Calculated properties

* Ag$_{2}$Au (I4$_{1}$/amd): TM DOS near E$_{F}$ (about ±0.4 eV) 0.302 states/eV per atom
* ZnAg$_{2}$Ca$_{3}$ (100) (Cmmm), t$_{film}$ = 7.7 Å: PBEsol workfunction 2.93 eV
* FeCoTe4 (P2/m): r2SCAN+rVV10 mean spacing of neighbouring layers 5.648 Å
* CrAgCuCs$_{2}$Te$_{4}$ (Cm): r2SCAN net magnetic moment μ 0.31 Bohr magnetons per atom
* thortveitite-type indium germanate (C2/m), In-site Er, sublattice concentration 1/6: HSE06 theoretical maximum gap around the Fermi energy 4.114 eV, theoretical energy gap between occupied and unoccupied states 4.114 eV, net μ$_{spin}$ per cell 3 Bohr magnetons, highest spin magnetic moment among all atomic sites 2.967 Bohr magnetons; vs measured: undoped In2Ge2O7 (C2/m): band gap = 4.43 eV
* SnLa$_{2}$MgO$_{6}$ (11$\bar{2}$0) (R$\bar{3}$), t$_{film}$ = 11.4 Å: r2SCAN electron affinity χ 2.96 eV
* Si15Cl (R-3m), close pair: LDA (remark: doubtful: it includes the strain energy of another functional's geometry) energy of the pair relative to the two isolated defects -2.124 eV
* Al8P5Sb3 (Amm2), neutral P interstitial, 32-atom cell: HSE06 theoretical energy gap between occupied and unoccupied states 0.000 eV
* SrP$_{2}$ (001) (P2$_{1}$/c), t$_{film}$ = 8.9 Å: sX-LDA (remark: doubtful: the cells may differ in a second way, such as a distortion that only some of them made, so their differences needn't come from the stated change) valence band maximum below the vacuum level 3.85 eV
* corundum-type indium oxide (R$\bar{3}$c), In-site Ir, sublattice concentration 1/12: HSE06 (remark: doubtful) theoretical maximum gap around the Fermi energy 1.481 eV; vs measured: undoped In2O3 (corundum type, R-3c): band gap = 3.0 eV (approximate)
* GeS (germanium monosulfide) (Amm2): LDA DOS near E$_{F}$ (about ±0.4 eV) 0.085 states/eV per atom
* ordered In$_{0.375}$Ga$_{0.625}$N (Pm), neutral In vacancy (site 2 of 3), 32-atom supercell: HISS (remark: doubtful: the moment doesn't fit the electron count, so bands are partly filled on this k-mesh) theoretical maximum gap around the Fermi energy 0.521 eV, theoretical energy gap between occupied and unoccupied states 0.000 eV, net μ$_{spin}$ per cell 2 Bohr magnetons, highest spin magnetic moment among all atomic sites 0.730 Bohr magnetons
* HfTi5CuTe2 (Amm2): HSE06 DOS near E$_{F}$ (about ±0.4 eV) 0.436 states/eV per atom, E$_{mix}$ (ref. Hf$_{6}$CuTe$_{2}$ and Ti$_{6}$CuTe$_{2}$, both P$\bar{6}$2m) 25.54 meV/atom
* ZrWN2 (P-6m2), neutral N interstitial, 32-atom cell, from the pure elements: PBEsol E$_{form}$ -1.16 eV
* Mg2CdZnTe4 (Cm), neutral Mg-on-Cd antisite, 32-atom cell, from the pure elements: PBEsol+D3 (remark: doubtful: it includes the strain energy of another functional's geometry) E$_{form}$ -0.91 eV
* AlGa$_{2}$As$_{3}$ (C222$_{1}$), Ga-site Si (site 1 of 2), sublattice concentration 1/8: mTASK theoretical maximum gap around the Fermi energy 1.865 eV, theoretical energy gap between occupied and unoccupied states 0.000 eV
* A15 trivanadium silicide (Pm$\bar{3}$n), Si-site Be, sublattice concentration 1/8: rSCAN (remark: doubtful: it includes the strain energy of another functional's geometry) substitutional energy 2.25 eV
* Pb5STeSe3 (Imm2): PBEsol (remark: doubtful: the cell and its end members may not have kept one structure) E$_{mix}$ (ref. Pb$_{5}$SSe$_{4}$ and Pb$_{5}$STe$_{4}$, both Immm) 11.91 meV/atom
* Au$_{3}$Pt$_{2}$Cr$_{3}$ (Cmmm): r2SCAN+rVV10 (remark: not the ground state) net magnetic moment μ 1.56 Bohr magnetons per atom
* Cu$_{3}$MnTe$_{4}$ (P$\bar{4}$3m): AM05 net magnetic moment μ 0.27 Bohr magnetons per atom
* Sn$_{2}$SrCs$_{2}$Se$_{4}$ (C2/m): PBEsol formation energy -1.09 eV per atom
* Mg5Ga4Al4 (I4/m), (110) surface, 7.7 Å film: LDA (remark: doubtful) DOS near E$_{F}$ (about ±0.2 eV) 0.362 states/eV per atom
* Al$_{6}$CoSi$_{2}$ (P$\bar{6}$2m): r2SCAN formation energy -0.11 eV per atom
* Tl$_{2}$KRbCl$_{4}$ (P2/m), neutral K-on-Rb antisite, 32-atom supercell, referenced to the pure elements: AM05 (remark: doubtful: it includes the strain energy of another functional's geometry) E$_{form}$ 0.07 eV
* Y$_{3}$Mg$_{2}$ (P4/mmm): PET-MAD-S 1.6 (machine-learned potential) C$_{44}$ 39.82 GPa, VRH Poisson's ratio 0.255, isotropic aggregate V$_{P}$ 4.407 km s⁻¹, transverse sound velocity v$_{t}$ of the polycrystalline aggregate 2.527 km s⁻¹, Θ$_{D}$ (elastic) 272.0 K
* Ti5Al2N3 (R-3m), Hf substituting for Ti (site 2 of 3), 1 in 20: MS1 (remark: doubtful: it includes the strain energy of another functional's geometry) substitutional energy 0.38 eV
* TiV2Ir (F-43m), Hf substituting for V (next to 4 Ti and 4 V), 1 in 16: vdW-DF2 DOS near E$_{F}$ (about ±0.4 eV) 0.876 states/eV per atom
* Ag$_{3}$Mg$_{4}$ (100) (I4/mmm), t$_{film}$ = 8.3 Å: HSE06 DOS near E$_{F}$ (about ±0.2 eV) 0.297 states/eV per atom
* Au$_{6}$LuY (Pmm2): optPBE-vdW mean atomic volume 20.1 Å3/atom
* ordered ZnAs$_{0.25}$P$_{1.75}$ (P1): HSE06 energy at which optical absorption first reaches 10 per micrometre 2.921 eV, reflectance R at λ = 589 nm 28.16 %, n at 589 nm 3.262, extinction coefficient k at 589 nm 0.000, n at 193 nm 2.395, extinction coefficient k at 193 nm 2.711
* AlTiLaGe$_{2}$ (100) (I$\bar{4}$m2), t$_{film}$ = 4.1 Å: r2SCAN valence band maximum below the vacuum level 4.47 eV
* ordered Hf$_{0.5}$Ti$_{0.5}$Br$_{3}$ (P$\bar{3}$1m), neutral H interstitial, 24-atom supercell: rVV10 DOS near E$_{F}$ (about ±0.4 eV) 0.358 states/eV per atom, spin polarization near the Fermi level 35.03 %, net μ$_{spin}$ per cell 0.999 Bohr magnetons, highest spin magnetic moment among all atomic sites 0.944 Bohr magnetons